Formula & Space group & Case & Method & Remark & Work function Φ [eV] \\
\hline
Sn$_{3}$Mg$_{6}$Sr$_{2}$ & P$\bar{6}$2m & (10$\bar{1}$0) surface plane, 14.9 Å film & r²SCAN+rVV10 & - & 3.40 \\
Y4PdZn2Al & - & (10-10) film, about 7 Å thick ({211} on the underlying cubic axes), with Sn for the outermost Al & HSE & - & 3.23 \\
MoTiV$_{2}$O$_{8}$ & Cmm2 & (100) surface plane, 9.7 Å film & r²SCAN+rVV10 & doubtful & 5.36 \\
L21 AlCo$_{2}$Ta & - & (110) surface plane, 8.3 Å film & r²SCAN & - & 4.64 \\